DFT results

At the BLYP+U level, aluminum orthoniobate (AlNbO₄) in No. 30 (remark: doubtful) shows a CBM effective mass of 3.09 m₀. At the rev-vdW-DF2+U level, cadmium diphosphate (Cd₂P₂O₇) in No. 12 shows a CBM effective mass of 0.42 m₀. According to PBEsol, MgLiSb in No. 186 has a CBM effective mass of 0.29 m₀. According to HISS, Cu₂Mg₂Ba₃As₄ in No. 164 has a CBM effective mass of 0.70 m₀. At the r²SCAN level, WSnBaO₆ in No. 149 shows a CBM effective mass of 0.73 m₀. According to PBEsol, SnAgKCl₆ in No. 149 has a CBM effective mass of 0.89 m₀. At the PBEsol level, CdAg₂SiTe₄ in No. 121 (remark: doubtful: the gap is so narrow that the bands may be inverted) shows a CBM effective mass of 0.04 m₀. At the rVV10 level, In₂CdSiO₆ in No. 146 shows a CBM effective mass of 0.20 m₀.